Simulation summary

According to DFT (r2SCAN), spinel Al2CdO4 (Fd-3m) has an EST (hole) of 0.33 eV and an ε_STH − ε_VBM of 0.94 eV.

At the DFT (r2SCAN) level, Cs3SbO4 (P21/m) shows an EST (hole) of 0.73 eV and an ε_STH − ε_VBM of 1.83 eV.

At the r2SCAN+rVV10 level, CsCuO (Cmcm) (remark: no self-trapped carrier was found) shows an EST (hole) of 0.00 eV.

According to r2SCAN+rVV10, matlockite-type BiClO has an EST (hole) of 0.14 eV and an ε_STH − ε_VBM of 0.68 eV.

According to DFT (r2SCAN), Na2GeTeO6 (R3) has an EST (hole) of 1.01 eV and an ε_STH − ε_VBM of 2.75 eV.

At the DFT (r2SCAN) level, AsBiO4 (I41/amd) shows an EST (hole) of 0.15 eV and an ε_STH − ε_VBM of 1.06 eV.

At the DFT (r2SCAN) level, As2O6Sr (P-31m) shows an EST (hole) of 0.90 eV and an ε_STH − ε_VBM of 2.24 eV.

According to DFT (r2SCAN), glaserite-type K3O8ScV2 has an EST (hole) of 0.62 eV and an ε_STH − ε_VBM of 1.57 eV.

At the DFT (r2SCAN) level, InKO2 (R-3m) shows an EST (hole) of 0.46 eV and an ε_STH − ε_VBM of 1.37 eV.

At the DFT (r2SCAN) level, BeCl4Li2 (Fd-3m) shows an EST (hole) of 0.94 eV and an ε_STH − ε_VBM of 2.69 eV.

At the r2SCAN+rVV10 level, CsMgCl3 (P63/mmc) shows an EST (hole) of 0.77 eV and an ε_STH − ε_VBM of 2.44 eV.

At the DFT (r2SCAN) level, NaScO2 (P63/mmc) shows an EST (hole) of 0.34 eV and an ε_STH − ε_VBM of 1.21 eV.